Calculated properties

At the DFT-r2SCAN level, triclinic ZrTa₃Pt₂Ge₄ (space group P1, no. 1) (P1 chemical order, 50% hetero-pairs) (remark: doubtful: the cell's symmetry or starting geometry may have kept it from a lower structure) shows a formation energy of -0.4 eV/atom.

According to DFT (LDA), MnNiGe4 (space group P4/mmm) (remark: doubtful: it includes the strain energy of another functional's geometry) has a formation energy of 0.0 eV/atom.

At the DFT-r2SCAN level, hexagonal ZnS (zinc(II) sulfide) (space group P6₃/mmc, no. 194) shows a formation energy of -0.7 eV/atom. In experiments on ZnS (phase not stated), the formation enthalpy is -48.5 kcal/mol, or -1.05 eV/atom (298 K).

At the SevenNet-l3i5 (machine-learned potential) level, orthorhombic MgAgZn₂Se₄ (space group Ama2, no. 40) shows a formation energy of -0.6 eV/atom.

At the DFT-r2SCAN level, Ruddlesden–Popper Sr₃Ti₂O₇ shows a formation energy of -3.4 eV/atom.

According to SOGGA11, trigonal InBAs₂ (space group P3m1, no. 156) has a formation energy of 0.3 eV/atom.

According to r2SCAN+D3(BJ), PdSe2 (space group P63/mmc) has a formation energy of 0.0 eV/atom.

At the DFT-HSE06 level, EuCa2Sn4 (space group Immm) shows a formation energy of -0.6 eV/atom.

According to DFT-PBEsol, tetragonal HfTa₃Mo₄ (space group P4/mmm, no. 123) has a formation energy of -0.1 eV/atom.

At the r2SCAN+D3(BJ) level, V2MoWS8 (space group Pmm2) shows a formation energy of -1.0 eV/atom.

According to vdW-DF-cx, orthorhombic CdSn₃Zn₂O₆ (space group Cmm2, no. 35) (remark: doubtful: it includes the strain energy of another functional's geometry) has a formation energy of -1.1 eV/atom.

At the MACE-MPA-0 (machine-learned potential) level, trigonal Mg₃Hg₃S₄Te₂ (space group P3m1, no. 156) shows a formation energy of -0.7 eV/atom.

According to RPA@r2SCAN, tetragonal V₂CrCu (space group P4/mmm, no. 123) has a formation energy of 0.1 eV/atom.

At the DFT-PBEsol level, orthorhombic Ba₂SrCaS₄ (space group Imma, no. 74) shows a formation energy of -2.1 eV/atom.

At the DFT-HSE06 level, rhombohedral Sc₂Te₃ (scandium sesquitelluride) (space group R3̄c, no. 167) (remark: doubtful: it includes the strain energy of another functional's geometry) shows a formation energy of -1.4 eV/atom.

At the DFT-r2SCAN level, rhombohedral CaAuAl₄Ge₂ (space group R3̄m, no. 166) shows a formation energy of -0.5 eV/atom.

According to r2SCAN+D3(BJ), 2H-VTe2 (space group P63/mmc) has a formation energy of -0.4 eV/atom.

According to PET-OMAD-S (machine-learned potential), orthorhombic Sr₂HfS₄ (space group Pbam, no. 55) has a formation energy of -2.0 eV/atom.

At the LAK level, monoclinic Si₂H₂Cl₄ (space group P2₁/c, no. 14) (remark: doubtful: it includes the strain energy of another functional's geometry) shows a formation energy of -0.9 eV/atom.

According to MACE-MPA-0 (machine-learned potential), monoclinic GaBAl₃O₈ (space group Cm, no. 8) has a formation energy of -2.6 eV/atom.

According to MACE-MPA-0 (machine-learned potential), trigonal Ti₂ZrO₆ (space group P3̄m1, no. 164) has a formation energy of -3.1 eV/atom.

At the DFT-PBEsol level, tetragonal NaLaTi₂O₆ (sodium lanthanum titanate) (space group P4/mmm, no. 123) shows a formation energy of -3.2 eV/atom.

According to DFT-PBEsol, tetragonal Ti₄CuAl (space group P4/mmm, no. 123) has a formation energy of -0.2 eV/atom.

According to OFR2, rhombohedral PtAgF₆ (space group R3̄, no. 148) (starting from the R3̄ structure) (remark: doubtful: it includes the strain energy of another functional's geometry) has a formation energy of -1.3 eV/atom.

According to DFT-r2SCAN, tetragonal Cs₂InH₄F (space group P4/mmm, no. 123) has a formation energy of -0.7 eV/atom.

According to SevenNet-0 (machine-learned potential), monoclinic CaOF (space group C2/m, no. 12) has a formation energy of -2.9 eV/atom.

At the DFT-PBEsol level, monoclinic TiPtGe (space group P2₁/m, no. 11) shows a formation energy of -0.6 eV/atom.

At the DFT (LDA) level, orthorhombic Ni₆Pd₂Sn₃Sb (space group Pmm2, no. 25) (remark: doubtful: it includes the strain energy of another functional's geometry) shows a formation energy of -0.2 eV/atom.

At the GAM level, trigonal KIrTe₂ (space group P3̄m1, no. 164) shows a formation energy of -0.3 eV/atom.

At the r2SCAN+rVV10 level, tetragonal HfMn₂Ni₉ (space group I4/mmm, no. 139) (I4/mmm chemical order, 67% hetero-pairs) (remark: doubtful: it includes the strain energy of another functional's geometry) shows a formation energy of -0.3 eV/atom.

According to DFT-r2SCAN, Ti4VSn3 (space group I4/mmm) has a formation energy of -0.2 eV/atom.

According to BLYP, LaRhPtSi2 (space group P4/nmm) (remark: doubtful: it includes the strain energy of another functional's geometry) has a formation energy of -1.0 eV/atom.